## NiTeSe2 (R-3m, no. 166)
r2SCAN meta-GGA results
remark: metallic, and in good metals electrons carry most of the heat
ratio of bulk modulus to shear modulus: 6.74
longitudinal acoustic velocity: 3.64 km/s
transverse sound velocity: 1.28 km/s
Debye sound velocity vD: 1.45 km/s
Debye temp.: 153 K
theoretical minimum κL: 0.43 W/mK

## Ti4CrCo3 (P4/mmm, no. 123)
r2SCAN meta-GGA results
real permittivity ε′ at 633 nm: 15
dielectric loss factor ε″ at 633 nm wavelength: 21

## La4NS3Cl3 (P63mc, no. 186)
r2SCAN meta-GGA results
absolute value of the nuclear quadrupole coupling constant of sulfur: 2.07 MHz
highest zero-field quadrupole resonance frequency of the S nuclei: 1.13 MHz
Cl-site Vzz: -1.55 ×10²¹ V/m²
(Vxx − Vyy)/Vzz at the Cl site: 0.16
absolute value of the nuclear quadrupole coupling constant of chlorine: 3.05 MHz
highest zero-field quadrupole resonance frequency of the Cl nuclei: 1.53 MHz

## Sc8C5 (C2/m, no. 12)
r2SCAN meta-GGA results
elastic stiffness C44: 65.0 GPa
elastic stiffness C55: 26.7 GPa
elastic stiffness C66: 25.2 GPa
elastic stiffness C15: -0.2 GPa
elastic stiffness C25: -3.2 GPa
elastic stiffness C35: 7.2 GPa

## palladium dioxide (P63mc, no. 186)
r2SCAN+rVV10 shifted to the HSE06 gap results
direct optical absorption onset E_onset at 1 μm⁻¹: 2.95 eV
calculated excess of the optical onset over the energy gap: 0.36 eV
direct optical absorption onset E_onset at 10 μm⁻¹: 3.24 eV
optical absorption coefficient for vertical transitions at a wavelength of 589 nm: 0.00 per μm
limiting efficiency of a 0.5-micrometre-thick solar cell based on the direct absorption spectrum: 4.4 %

## SrLaNi4Si2 (P-6m2, no. 187)
r2SCAN meta-GGA results
real permittivity ε′ at 633 nm: -1.6
dielectric loss factor ε″ at 633 nm wavelength: 12

## LaPtAuAl5 (Imm2, no. 44)
r2SCAN meta-GGA results
real permittivity ε′ at 633 nm: 4.2
dielectric loss factor ε″ at 633 nm wavelength: 28

## LaYZn2As2O2 (P4mm, no. 99)
r2SCAN shifted to the HSE06 gap results
RI (long-wavelength limit): 2.96
electronic part of the relative permittivity (εel): 8.76
n at 589 nm: 3.29
birefringence in the long-wavelength limit: 0.178
optical anisotropy Δn (589 nm): 0.300
direct optical absorption onset E_onset at 1 μm⁻¹: 2.19 eV